Computed values

Task: estimate the hybrid DFT (HSE06) result for Sn3GeSi2 (space group C2221).
Answer: formation energy from the elements 0.11 eV per atom